Calculated properties

Formula & Space group & Theory & Calculated smallest direct gap [eV] \\
\hline
Al$_{3}$GaIn$_{2}$N$_{6}$ & Cm, #8 & DFT (PBE) & 1.684 \\
Zr$_{2}$HfSiO$_{8}$ & R$\bar{3}$m, #166 & r2SCAN meta-GGA & 2.826 \\